DFT results

crystal, space group, system, functional, computed energy gap between occupied and unoccupied states [eV]
In2AsBi, "P-4m2, tetragonal", "neutral vacancy on the indium sublattice, 32-site supercell", DFT-PBEsol, 0.000